{"compound": "mercury thiochromite", "space_group": "Fd3̄m, no. 227", "method": "r2SCAN meta-GGA", "theoretical density [g cm⁻³]": 5.27, "ΔE vs. competing phases [meV/atom]": -39, "E_coh [eV per atom]": 3.60, "measured": "density 5.32 g/cm³ (spinel)"}
{"compound": "LiBeP", "space_group": "P4/nmm, no. 129", "method": "AFQMC on cohesion (with the RPA's size correction)", "cohesive energy from auxiliary-field quantum Monte Carlo [eV per atom]": 3.57, "correlation share of E_coh [%]": 37}
{"compound": "Cs₂Pb₂O₃", "space_group": "I2₁3, no. 199", "method": "r2SCAN+rVV10", "compression modulus [GPa]": 24}
{"compound": "Rb₂Mg₃H₈", "space_group": "C2/m, no. 12", "method": "the RPA on a reaction (on r2SCAN's orbitals, with some energies from r2SCAN)", "remark": "from its rivals", "RPA H₂ removal energy averaged over the entire H₂ content [eV per molecule]": 1.09}
{"compound": "SrCa₂Sb₂", "space_group": "P3̄m1, no. 164", "method": "r2SCAN+rVV10", "average volume per atom [Å³/atom]": 35.9}
{"compound": "Mn₅Ga₃", "space_group": "Cmmm, no. 65", "system": "(001) surface", "method": "r2SCAN meta-GGA", "E_surf [J m-2]": 1.41}
{"compound": "Pr₄AsS₃", "space_group": "Pm3̄m, no. 221", "method": "r2SCAN+rVV10", "remark": "4f moments left out", "net magnetic moment μ [μB/atom]": 0.00}
{"compound": "Y₆Ga₂N", "space_group": "Fm3̄m, no. 225", "system": "(311) surface", "method": "DFT (PBEsol)", "WF [eV]": 3.19}
{"compound": "MnIr₂Ga₄", "space_group": "R3̄m, no. 166", "method": "r2SCAN meta-GGA", "ΔEf [eV per atom]": -0.49}
{"compound": "AgVTeO₆", "space_group": "P3̄1c, no. 163", "method": "r2SCAN+U", "net magnetic moment μ [μB/atom]": 0.00}
{"compound": "Ga4Ge3O12", "space_group": "P-1", "method": "r2SCAN+rVV10", "compression modulus [GPa]": 150}
{"compound": "Ru₂BeGe", "space_group": "P4/mmm, no. 123", "method": "r2SCAN+rVV10", "average volume per atom [Å³/atom]": 12.0}
{"compound": "SrLaTe₂", "space_group": "R3̄m, no. 166", "method": "r2SCAN meta-GGA", "compression modulus [GPa]": 45}
{"compound": "MgBeSe₂", "space_group": "Pna2₁, no. 33", "method": "r2SCAN meta-GGA", "net magnetic moment μ [μB/atom]": 0.00}
{"compound": "AcSb", "space_group": "Fm-3m", "method": "r2SCAN+rVV10", "average volume per atom [Å³/atom]": 38.8}
{"compound": "stannite-type Cu₂CdSiTe₄", "method": "AMSET (on r2SCAN's bands)", "μn in the cell [cm² V⁻¹ s⁻¹]": 805.5, "hole mobility in the cell [cm² V⁻¹ s⁻¹]": 162.7}
{"compound": "SiTeS", "space_group": "C2/m, no. 12", "method": "r2SCAN+rVV10", "ΔEf [eV per atom]": -0.38}
{"compound": "NiPtSn2", "space_group": "P-3m1", "method": "r2SCAN meta-GGA", "compression modulus [GPa]": 134}
{"compound": "KLiBeH₄", "space_group": "P6₃, no. 173", "method": "r2SCAN meta-GGA", "ΔEf [eV per atom]": -0.36}
{"compound": "L12 ZrRh₃", "method": "r2SCAN meta-GGA", "theoretical density [g cm⁻³]": 10.94, "ΔE vs. competing phases [meV/atom]": -113, "E_coh [eV per atom]": 6.22, "D(EF) [per eV per atom]": 0.81}
{"compound": "Tl₂Ge₂Se₅", "space_group": "C2/c, no. 15", "method": "r2SCAN+rVV10", "theoretical density [g cm⁻³]": 6.06, "ΔE vs. competing phases [meV/atom]": -15, "E_coh [eV per atom]": 3.33, "measured": "density 6 g/cm³ (Tl4Ge4S10 type, X-ray density, X-ray diffraction)"}
{"compound": "perovskite potassium magnesium trifluoride", "system": "(100) surface", "method": "r2SCAN meta-GGA", "E_surf [J m-2]": 0.60}
{"compound": "B1 scandium monosulphide", "system": "(100) surface", "method": "DFT-LDA", "WF [eV]": 3.17}
{"compound": "Ti5As3", "space_group": "P63/mcm", "method": "r2SCAN meta-GGA", "remark": "the magnetic order is undecided", "net magnetic moment μ [μB/atom]": 0.18}
{"compound": "Ba₃CrN₃", "space_group": "P6₃/m, no. 176", "method": "r2SCAN meta-GGA", "ΔEf [eV per atom]": -0.94}
{"compound": "CdSiAsP", "space_group": "Cc, no. 9", "method": "DD-RSH-CAM with spin-orbit coupling", "calculated excess of the smallest direct bandgap over the fundamental bandgap at the DD-RSH-CAM level [eV]": 0.00}
{"compound": "La₂MgMnO₆", "space_group": "R3̄, no. 148", "system": "(101̄4) surface", "method": "r2SCAN meta-GGA", "ionisation energy [eV]": 6.04}
{"compound": "manganese selenogallate", "space_group": "I4̄, no. 82", "system": "u: 2.0", "method": "the RPA on the spins' coupling (on r2SCAN+U's orbitals)", "remark": "too small to rank the orders", "energy of antiparallel relative to parallel spins in the random phase approximation [meV per magnetic atom]": 0.0}
{"compound": "phosphonium bromide", "space_group": "P4/nmm, no. 129", "system": "(112) surface", "method": "r2SCAN+rVV10", "E_surf [J m-2]": 0.39}
{"compound": "Ba₂Pd(AsO₄)₂", "space_group": "C2/m, no. 12", "method": "r2SCAN+rVV10", "net magnetic moment μ [μB/atom]": 0.00}
{"compound": "Cd₂WMoO₈", "space_group": "I4̄, no. 82", "method": "r2SCAN meta-GGA", "theoretical density [g cm⁻³]": 7.03, "ΔE vs. competing phases [meV/atom]": 13, "E_coh [eV per atom]": 5.20}
{"compound": "Sc4Co4Ge7", "space_group": "I4/mmm", "method": "r2SCAN meta-GGA", "theoretical density [g cm⁻³]": 6.78, "ΔE vs. competing phases [meV/atom]": -9, "E_coh [eV per atom]": 4.71, "D(EF) [per eV per atom]": 0.51}